With DFT-r2SCAN, we obtain for copper monofluoride (CuF) [No. 186] a volume of 11 Å³/atom.